Computed values

HSE06 predicts that Fe2Co2Pt5Au3 in Cm (remark: doubtful: it includes the strain energy of another functional's geometry) has an energy of formation of -0.28 eV/atom.
rev-vdW-DF2 gives Pd2Se3 in R-3m an energy of formation of -0.28 eV/atom.